Calculated properties

compound; case; functional; remark; result
free-standing ZrO2 slab (parent phase: antipolar orthorhombic Pbca, orientation: (001), cation layers: 6); indexed on a 10.1 × 5.3 × 5.1 Å cell, clean surfaces, 1 Al substituting for Zr and 1 interstitial H per 53 Å² cell, dopants in the subsurface cation layer; LDA on r2SCAN+rVV10 geometries; "not checked against measurements; includes a lasting rearrangement of the host"; "reaction energy for Al doping that consumes corundum and H2O and yields monoclinic ZrO2 -0.112 eV per Al; vacuum-level offset of the doped film minus that of the undoped film (dopant-side face relative to the opposite face) 1.12 eV"
free-standing HfO2 slab (parent phase: antipolar orthorhombic Pbca, orientation: (001), cation layers: 6); indexed on a 10.0 × 5.2 × 5.0 Å cell, bare, doped with 1 Al for Hf and 1 interstitial H per 52 Å² cell, dopants in the middle layers; PBEsol on r2SCAN+rVV10 geometries; not checked against measurements; "reaction energy for Al doping that consumes corundum and H2O and yields monoclinic HfO2 0.981 eV per Al; absolute change on doping in the vacuum-level difference between the two faces 0.81 eV"